DFT results

PBEsol run on InTi2N MAX phase, Rh substituting for In, 1 in 8 finished: electronic density of states near the Fermi level (within about 0.4 eV) = 0.510 states/eV per atom
HSE06 run on orthorhombic Ga2Ru in Fddd, (001)-oriented surface, 8.7 Å film finished: electron work function = 4.3 eV